First-principles data

Q: What does PET-OMat-S (machine-learned potential) give for orthorhombic TaV2W3 (Cmmm) (uniaxial strain ∥ [100]: -0.75%)?
A: The mean atomic volume is 15.6 A^3/atom.

Q: What does DFT (PBEsol) give for orthorhombic Al4P2BiSb (Pmm2)?
A: The mean atomic volume is 25.0 A^3/atom.